Simulation summary

At the r2SCAN+rVV10 level, antipolar orthorhombic Pbca HfO$_{2}$ (lattice-matched to the polar phase's (101) plane under +1% biaxial strain, in its own preferred orientation by energy) shows a mean net Bader charge of Hf of 2.73 e and a mean net Bader charge of O of -1.37 e.
According to r2SCAN+rVV10, antipolar orthorhombic Pbca Hf$_{0.5}$Zr$_{0.5}$O$_{2}$ (epitaxial constraint: polar phase (111), biaxial strain 0%, orientation of lowest energy for this phase, 1 SQS, Hf$_{16}$Zr$_{16}$O$_{64}$) has a mean net Bader charge of Hf of 2.73 e, a mean net Bader charge of Zr of 2.69 e and a mean net Bader charge of O of -1.36 e.
According to r2SCAN+rVV10, polar orthorhombic (Pca21) HfO2 with N on 3.12% of the anion sites and compensating vacancies on 1.56% of the O sites ((111) film at -2% biaxial strain, Hf32O61N2 cell) has a mean net Bader charge of Hf of 2.71 e, a mean net Bader charge of O of -1.36 e and a mean net Bader charge of N of -1.73 e.
According to r2SCAN+rVV10, non-polar orthorhombic (Pbcn) HfO2 with uncompensated vacancies on 6.25% of the O sites (Hf$_{32}$O$_{60}$ periodic cell, no epitaxial constraint, relaxed lattice) has a mean net Bader charge of Hf of 2.57 e and a mean net Bader charge of O of -1.37 e.
At the r2SCAN+rVV10 level, Hf$_{0.75}$Zr$_{0.25}$O$_{2}$ in space group Pca2₁ (No. 29) (fully relaxed Hf$_{24}$Zr$_{8}$O$_{64}$ supercell, one special quasi-random structure) shows a mean net Bader charge of Hf of 2.73 e, a mean net Bader charge of Zr of 2.69 e and a mean net Bader charge of O of -1.36 e.
According to r2SCAN, amorphous Hf41Si11N48 (without spin) (remark: a learned potential made the glass) has a mean Hf Bader charge of 2.19 e, a mean N Bader charge of -1.85 e and a mean Si Bader charge of -0.09 e.
At the r2SCAN+rVV10 level, P21/c-phase Hf$_{0.5}$Zr$_{0.5}$O$_{2}$ with an uncompensated oxygen-vacancy concentration of 1.56% of oxygen sites (epitaxial constraint: polar phase (111), biaxial strain -2%, orientation of lowest energy for this phase, 1 SQS, Hf$_{16}$Zr$_{16}$O$_{63}$) (remark: the monoclinic phase is strongly distorted) shows a mean net Bader charge of Hf of 2.73 e, a mean net Bader charge of Zr of 2.61 e and a mean net Bader charge of O of -1.36 e.
According to r2SCAN+rVV10, P21/c-phase HfO$_{2}$ with an uncompensated oxygen-vacancy concentration of 1.56% of oxygen sites (sharing the in-plane lattice of the polar phase's (001) film at +2% biaxial strain, in the orientation where its own energy is lowest, Hf$_{32}$O$_{63}$ computational cell) has a mean net Bader charge of Hf of 2.68 e and a mean net Bader charge of O of -1.36 e.
According to r2SCAN+rVV10, P21/c-phase Hf$_{0.5}$Zr$_{0.5}$O$_{2}$ with an uncompensated oxygen-vacancy concentration of 3.12% of oxygen sites (epitaxial constraint: polar phase (001), biaxial strain 0%, orientation of lowest energy for this phase, 1 SQS, Hf$_{16}$Zr$_{16}$O$_{62}$) has a mean net Bader charge of Hf of 2.72 e, a mean net Bader charge of Zr of 2.52 e and a mean net Bader charge of O of -1.35 e.